Computed values

r²SCAN gives monoclinic aluminum orthoniobate a minimum nearest-neighbour distance for Al of 1.838 Å.